EuSn22WO48 [Cmm2] / r2SCAN / crystal density: 6.98 g cm⁻³ / decomposition energy ΔEd (compound minus competing phases): 33 meV/atom / cohesive energy Ec: 4.95 eV atom⁻¹ / D(EF): 0.08 per eV per atom
monoclinic Al2Ca2SiO7 [No. 9] / HSE06 / computed min. direct gap: 5.69 eV